Q: What does r2SCAN+rVV10 give for monoclinic CaBi3S6 in P21/m, no. 11?
A: The average Bader volume per Ca atom is 13.5 Å^3, the average Bader volume per Bi atom is 21.7 Å^3 and the average Bader volume per S atom is 28.7 Å^3.

Task: estimate the r2SCAN result for hexagonal ScNiPtGa in P-6m2, no. 187.
Answer: zz component of the Ni electric-field-gradient tensor in its principal axis system -4.94 ×10²¹ V/m², η of the EFG at Ni 0.00, modulus of the nickel nuclear quadrupole coupling e²Qq/h 19.3 MHz, highest pure quadrupole resonance frequency of nickel 9.67 MHz, zz component of the Ga electric-field-gradient tensor in its principal axis system 9.75 ×10²¹ V/m² and η of the EFG at Ga 0.00

Q: What does r2SCAN give for hexagonal Mn12P7 in P-6, no. 174?
A: The g(E_F) is 0.45 per eV per atom.

Q: What does r2SCAN give for tetragonal VCo2Ir in P4/mmm, no. 123?
A: The g(E_F) is 0.64 per eV per atom.

Q: What does r2SCAN give for rhombohedral Ba2PdZn6Ga in R-3m, no. 166?
A: The average Ba Bader charge is 1.21 e, the average Pd Bader charge is -0.99 e, the average Zn Bader charge is -0.14 e and the average Ga Bader charge is -0.57 e.

Task: estimate the r2SCAN+rVV10 result for monoclinic Ca3AsP in P21/c, no. 14.
Answer: calculated direct band gap 1.24 eV

Task: estimate the r2SCAN result for tetragonal Ce2O2Te in I4/mmm, no. 139.
Answer: effective hole mass parallel to the ab plane 4.5 m0 and hole effective mass along the c axis 2.7 m0

Task: estimate the r2SCAN result for rhombohedral NaBS2 in R-3c, no. 167.
Answer: pressure coefficient of the band gap dE_g/dP -120 meV/GPa, calculated derivative of the band gap with respect to ln V 2.54 eV, calculated derivative of the smallest direct gap with respect to ln V 2.45 eV and bulk modulus under hydrostatic loading 21.2 GPa

Task: estimate the r2SCAN result for orthorhombic Sr3Ir2Ge3 in Cmcm, no. 63.
Answer: average Bader volume per Sr atom 19.7 Å^3, average Bader volume per Ir atom 27.9 Å^3 and average Bader volume per Ge atom 25.4 Å^3

Q: What does r2SCAN+rVV10 shifted to the HSE06 gap give for rhombohedral RbGaAl2Cl8 in R-3, no. 148?
A: The zero-frequency electronic refractive index is 1.71, the high-frequency dielectric constant is 2.94, the index of refraction n for 589 nm light is 1.74, the long-wavelength refractive-index anisotropy is 0.005, the birefringence Δn at 589 nm is 0.005 and the constringence is 34.

Q: What does r2SCAN give for orthorhombic Zr3PtO in Cmcm, no. 63?
A: The Zr 4d partial density of states at the Fermi level per eV per Zr atom is 0.66, the Pt 5d partial density of states at the Fermi level per eV per Pt atom is 0.22 and the O 2p partial density of states at the Fermi level per eV per O atom is 0.041.

Task: estimate the r2SCAN result for monoclinic PdAu2Ge4 in P2/m, no. 10.
Answer: average Pd Bader charge -0.52 e, average Au Bader charge -0.50 e and average Ge Bader charge 0.38 e